{"compound": "interstitial H in amorphous In-Ge oxide (In:Ge = 5:1)", "system": "17 sampled sites that can trap electrons, Fermi level at the conduction band minimum", "method": "HSE06 (relaxed in HSE06)", "remark": "a learned potential made the glass; not checked against measurements", "fraction of sites with stable charge state +1 [%]": 100}